Simulation summary

β-trisilicon tetranitride, tantalum interstitial (Ta_i), charge 0, spin 1/2, about S6 symmetry, nucleus: Ta with 6 N at 2.44 Å and 6 Si at 2.76 Å, part of the defect and with the most spin
functional: HSE06
remark: transition-metal guests' couplings missed their lab check; much of the isotropic part may be the PAW potential's error; the PAW potential made test molecules' isotropic parts too large; the orbital term is left out, and may be large; the isotropic part lacks core polarization; in a test radical the isotropic part was over 25% off the all-electron value
smallest-magnitude principal value of the ¹⁸¹Ta hyperfine coupling tensor: 1789 MHz
¹⁸¹Ta hyperfine matrix eigenvalue with the middle absolute value: 1796 MHz
¹⁸¹Ta hyperfine tensor principal value of largest magnitude: 1796 MHz